Crystal & Space group & Case & Method & Remark & Result & measured \\
\hline
CdSe & F-43m & with the lattice vectors of CdS & DFT-PBEsol & doubtful & ⟨ε$_∞$⟩ 8.104; direction-averaged n(0) 2.847 & unstrained CdSe (P63mc): electronic permittivity 6.2; unstrained CdSe (phase not stated): refractive index 2.45 (over 1-8 um) \\
GeZn$_3$O$_4$ & P3m1 & - & AM05 & - & reciprocal of the direction-averaged inverse hole effective mass 2.220 m0 & - \\